DFT results

compound	symmetry	system	method	shear modulus [GPa]	Young's modulus [GPa]
CeFe2H6	Cmmm	-	r²SCAN	56	139
La2SnTe	I41/amd	-	r²SCAN	29	73
Na2CsF3	#71	-	r²SCAN	18	46
Cu3GdSr2O7	#47	-	r²SCAN+U	57	150
BaCu2Te2	Pnma	-	r²SCAN+rVV10	25	66
Hg3Te2Br2	#199	-	r²SCAN+rVV10	6	17
MgZn3Te4	I-42m	-	r²SCAN+rVV10	20.8	55
iron vanadate (FeVO4)	#63	-	r²SCAN	56	141
V5Cr4Ru	P4/mmm	no spin	r²SCAN	69.3	190
zabuyelite (lithium carbonate)	-	-	r²SCAN	27	71
CdLi2GeS4	#82	-	r²SCAN	18	47
Co5V	#65	-	r²SCAN	105	265